Calculated properties

formula & space group & theory & remark & result \\
\hline
La3Ni3Si7 & Amm2, #38 & r²SCAN & - & states at the Fermi level 0.29 per eV per atom \\
Cs4ScSe8Y3 & R-3m, #166 & r2SCAN+rVV10 & - & electron effective mass 0.61 m_e \\
elpasolite Cl6Cs2GdNa & - & r2SCAN+rVV10 & - & mean Bader basin volume (Cs) 39.0 Å³; mean Bader basin volume (Na) 8.5 Å³; mean Bader basin volume (Gd) 15.7 Å³; mean Bader basin volume (Cl) 33.9 Å³ \\
C8H10K2N2Zn & C2/c, #15 & r2SCAN+rVV10 & - & elastic constant (C46) 1.2 GPa \\
CoBi2 & C2/m & r2SCAN+rVV10 & - & volume 24 Å³/atom \\
Rb2CuRhBr6 & P-3m1 & HSE & - & calculated band gap 1.6 eV \\
BaZnO2 & R-3m & r²SCAN & - & formation energy -2.1 eV/atom \\
TiRhIrZn & F-43m & r²SCAN & - & states at the Fermi level per eV per atom of its element (Ti 3d) 0.096; states at the Fermi level per eV per atom of its element (Rh 4d) 0.12; states at the Fermi level per eV per atom of its element (Ir 5d) 0.11; states at the Fermi level per eV per atom of its element (Zn 3d) 0.002 \\
CuAl2-type NiTa2 & I4/mcm, #140 & r²SCAN & - & quadrupole coupling size (Ni) 12.1 MHz; highest NQR line (Ni) 6.04 MHz \\
LaNiO3 & Imma, #74 & r2SCAN+U & - & formation energy -2.5 eV/atom \\
Bi2La6SbSe3 & C2/m, #12 & r2SCAN+rVV10 & metallic, and in good metals electrons carry most of the heat & bulk over shear modulus 1.82; longitudinal sound speed 3.97 km/s; transverse sound speed 2.24 km/s; mean sound speed 2.49 km/s; Debye temperature 234 K; minimum lattice thermal conductivity 0.47 W/(m K) \\
Cl6PbRbTb & P-31c, #163 & r2SCAN+rVV10 & - & distance to the next valence band 0.00 eV \\
Fe3In2La5 & I2_13, #199 & r²SCAN & - & states at the Fermi level per eV per atom of its element (La 5d) 0.67; states at the Fermi level per eV per atom of its element (La 4f) 0.091; states at the Fermi level per eV per atom of its element (Fe 3d) 0.85; states at the Fermi level per eV per atom of its element (In 5s) 0.020; states at the Fermi level per eV per atom of its element (In 5p) 0.46 \\
CuScAs2O7 & C2 & r²SCAN & - & electrons per atom (filled shells, Cu 3d) 9.8; band centre from the valence band top (filled shells, Cu 3d) -0.75 eV; electrons per atom (filled shells, Sc 3d) 1.1; band centre from the valence band top (filled shells, Sc 3d) -6.13 eV; electrons per atom (filled shells, As 4s) 0.5; band centre from the valence band top (filled shells, As 4s) -11.89 eV \\
CuFe3Sb8 & P2/m, #10 & r²SCAN & - & field gradient Vzz (Cu) -1.25 ×10²¹ V/m²; field gradient's asymmetry (Cu) 0.77; quadrupole coupling size (Cu) 6.66 MHz; highest NQR line (Cu) 3.64 MHz \\
Ca4Sb3 & I-43d, #220 & r2SCAN+rVV10 & - & reflectance (450 nm) 40 %; reflectance (550 nm) 34 %; reflectance (633 nm) 25 %; reflectance (650 nm) 23 % \\
I8In3SnTl3 & R-3m, #166 & r2SCAN+rVV10 & - & formation energy -0.6 eV/atom \\
Ca4NTe2 & I4/mmm, #139 & r2SCAN+rVV10 & - & states at the Fermi level 0.46 per eV per atom \\
Br2GeLi6O4 & F-43m, #216 & r2SCAN shifted to the HSE06 gap & - & onset of direct absorption at 10 per μm 6.66 eV; direct absorption at 589 nm 0.00 per μm; efficiency of an ideal solar cell 0.5 μm thick by direct absorption 0.0 % \\
Tl2NdTbSe4 & P2/m & r2SCAN+rVV10 & - & electrons per atom (filled shells, Tl 6s) 1.9; band centre from the valence band top (filled shells, Tl 6s) -4.91 eV; electrons per atom (filled shells, Tl 6p) 0.9; electrons per atom (filled shells, Nd 5d) 1.8; electrons per atom (filled shells, Tb 5d) 1.8; electrons per atom (filled shells, Se 4p) 4.6 \\
Bi3La4O2Sr2 & I4/mmm, #139 & r2SCAN+rVV10 & - & states at the Fermi level per eV per atom of its element (Sr 4d) 0.056; states at the Fermi level per eV per atom of its element (La 5d) 0.64; states at the Fermi level per eV per atom of its element (La 4f) 0.075; states at the Fermi level per eV per atom of its element (Bi 6s) 0.001; states at the Fermi level per eV per atom of its element (Bi 6p) 0.031; states at the Fermi level per eV per atom of its element (O 2p) 0.024 \\
Si2Tc2Th & I4/mmm, #139 & r²SCAN & - & permittivity at 633 nm (ε1) 2.1; permittivity at 633 nm (ε2) 13 \\
O8P2RbSb & P-3, #147 & r²SCAN & - & volume 15 Å³/atom \\
Au4GaAl & P4/mmm & r²SCAN & - & mean interband ε2 from 800 to 2500 nm 40 \\
In2Pd7Sr3 & R-3m, #166 & r²SCAN & - & plasma frequency 3.52 eV; rms Fermi velocity 4.96 ×10⁵ m/s; resistivity times mean free path 20.9 ×10⁻¹⁶ Ω m²; lowest plasma frequency 2.90 eV; highest plasma frequency 4.50 eV; resistivity times mean free path along best axis 13.6 ×10⁻¹⁶ Ω m² \\
Ba3Cu2HgO6 & P4/mmm, #123 & r2SCAN+U & - & energy above hull 20 meV/atom; density 6.71 g/cm³; formation energy with spin-orbit coupling -1.884 eV/atom \\
ErNiSi3 & Cmmm, #65 & r²SCAN & - & permittivity at 633 nm (ε1) 8.1; permittivity at 633 nm (ε2) 20 \\
AgSb & P-1 & r²SCAN & - & field gradient Vzz (Ag) 7.13 ×10²¹ V/m²; field gradient's asymmetry (Ag) 0.04; field gradient Vzz (Sb) -11.0 ×10²¹ V/m²; field gradient's asymmetry (Sb) 0.19; quadrupole coupling size (Sb) 144 MHz; highest NQR line (Sb) 42.9 MHz \\
GeNaNbO5 & C2/c, #15 & r2SCAN shifted to the HSE06 gap & - & onset of direct absorption at 1 per μm 4.80 eV; calculated onset above band gap 0.32 eV; onset of direct absorption at 10 per μm 5.13 eV; direct absorption at 589 nm 0.00 per μm; efficiency of an ideal solar cell 0.5 μm thick by direct absorption 0.0 % \\
O3TeZn & P2_1/c, #14 & r²SCAN & - & electron mass (at 19° from a) 0.53 m_e; electron mass (at 19° from the normal to the ab plane) 0.70 m_e; electron mass (along b) 1.1 m_e \\
KLiNpSe3 & P2_1/m, #11 & r2SCAN+rVV10 & - & electron density of states mass 17 m_e; effective density of conduction states at 300 K 1.7e+21 per cm³; distance to the next conduction band of its spin 0.05 eV; hole mass 2.9 m_e; hole density of states mass 3.4 m_e; effective density of valence states at 300 K 1.5e+20 per cm³ \\
Zr4CuInN2 & P-6m2 & r²SCAN & - & colour CIELAB (L*) 75; colour CIELAB (a*) 1; colour CIELAB (b*) -1; colour CIELAB (C*) 1 \\